SevenNet-l3i5 (machine-learned potential) predicts that LiSr2AgO4 [P4/mmm] has an incompressibility of 75 GPa.
evGW0@PBEsol predicts that KOsAlH6 [P312] has a calculated Eg (direct) of 4.082 eV.
v2-sregTM predicts that Co2Pt [C2/m] (no spin) has a DOS near EF (about ±0.4 eV) of 2.057 states/eV per atom.
r²SCAN+D3(BJ) gives YSe5 [#63] a cell volume per atom of 27.4 A^3/atom.
PBEsol gives CrCoPt6 [#99] (-1% biaxial strain parallel to (001)) a DOS near EF (about ±0.4 eV) of 1.294 states/eV per atom, a largest on-site spin moment of 2.605 Bohr magnetons, an E(ε) − E(0) of 3.362 meV per atom and an average in-plane stress (σxx + σyy)/2 (tensile > 0) of -3.890 GPa.
PBEsol predicts that TlLiZnS2 [#119] has an incompressibility of 41 GPa.
PET-OMAD-S (machine-learned potential) predicts that ZrNb2MoB4 [#166] has a Voigt–Reuss–Hill shear modulus of 131.8 GPa, a Young's modulus (Voigt–Reuss–Hill average) of 323.2 GPa, a second-order elastic constant C11 of 359.4 GPa, a second-order elastic constant C12 of 101.9 GPa, a second-order elastic constant C13 of 131.9 GPa and a second-order elastic constant C33 of 319.4 GPa.
r²SCAN+D3(BJ) gives Al4P3As [#160] (remark: doubtful: it includes the strain energy of another functional's geometry) an E_form of -0.69 eV per atom.
HSE06 gives Ga4AlBAs6 [#156] (-1% biaxial strain parallel to (11-20)) an ε⊥ (normal to the (11-20) plane) of 0.554 %.
r2SCAN predicts that Sr2Pt3AuSn4 [#115] has an E_form of -0.80 eV per atom.
r2SCAN gives UCoAl4 [#189] (+3% [0001] uniaxial strain, lateral dimensions fixed) (remark: doubtful) a DOS near EF (about ±0.4 eV) of 0.609 states/eV per atom, a spin polarisation near the Fermi level of 29.69 %, a largest on-site spin moment of 2.060 Bohr magnetons, an E(ε) − E(0) of 8.962 meV per atom and an axial stress under uniaxial loading (tensile positive) of 5.701 GPa.
optPBE-vdW predicts that PrVOSe2 [#12] (-1.5% biaxial strain parallel to (001)) has a calculated E_gap of 0.00 eV.
LDA gives HgCu5 [#123] a calculated E_gap of 0.00 eV.
rVV10 predicts that BiTaS4 [P2/m] (remark: without LO-TO splitting) has a highest-frequency Γ mode without LO–TO splitting of 331 1/cm.
PBEsol+SOC gives Co4PdPt3 [#187] (constrained to the Co4Ni3Pd lattice) a DOS near EF (about ±0.2 eV) of 0.881 states/eV per atom, a largest on-site spin moment of 1.717 Bohr magnetons and a largest orbital moment magnitude on any atom of 0.054 Bohr magnetons.
LDA predicts that BeCu2SiS4 [#40] has a hole eff. mass (directional harmonic avg.) of 0.564 m_e and an energy per atom referenced to the I-42m atomic arrangement of -0.903 meV per atom.